Calculated properties

Calculations on the H<sub>2</sub>O/Rh(111) adsorption system with rev-vdW-DF2 yield a minimum bond length from adsorbed-species oxygen to surface rhodium of 2.27 Å and an internal O-H bond length of the adsorbate of 0.98 Å.